Simulation summary

compound & symmetry & case & functional & remark & ΔE$_{sub}$ [eV] \\
\hline
monoclinic wolframite-type copper(II) tungstate & P2/c & Y$_{W}$, substitution level 1/4 & r2SCAN+rVV10 & not the ground state; doubtful: it includes the strain energy of another functional's geometry & 1.13 \\
CuBSSe & I2$_{1}$2$_{1}$2$_{1}$ & Si$_{B}$, substitution level 1/10 & TM & doubtful: it includes the strain energy of another functional's geometry & 1.44 \\